First-principles data

Within r²SCAN, the (100) Fe4Cu3BiO12 surface (Im-3, no. 204) is found to have a specific surface energy of 1.11 J/m². NbScN2 (R3m, no. 160) was studied in r²SCAN, where its ρ_calc equals 6.28 g/cm³ and its atomisation energy per atom equals 6.77 eV atom⁻¹. the (100) TiInPbS4 surface (Pnma, no. 62) was studied in r²SCAN, where its specific surface energy equals 0.31 J/m². LuBa2O5 (P-1, no. 2) was studied in r²SCAN (remark: the magnetic order is undecided), where its magnetic moment equals 0.00 μ_B/atom. MoAu4O4 (P21/c, no. 14) was studied in r²SCAN (remark: the magnetic order is undecided), where its magnetic moment equals 0.01 μ_B/atom. Ag4P3 (R32, no. 155) was studied in r2SCAN+rVV10, where its calculated VBM–CBM gap equals 0.00 eV. Al3Co2Si (P4/nmm, no. 129) was studied in r²SCAN, where its ρ_calc equals 4.43 g/cm³, its formation energy with respect to competing phases equals 205 meV atom⁻¹, its atomisation energy per atom equals 4.39 eV atom⁻¹ and its DOS at EF equals 0.64 per eV per atom. Within GGA-PBEsol, LaCo9Si4 (I4/mcm) (remark: the magnetic order is undecided) is found to have a magnetic moment of 0.22 μ_B/atom.